Compound, Space group, Method, Calculated Eg [eV]
Sr2SbCl, I41/amd, HSE06, 1.50
Zr3NbC4, R-3m, r2SCAN, 0.00
ZrGeTe3, Pnma, HSE06, 0.41
BaMnS2, Pnma, HSE06, 2.83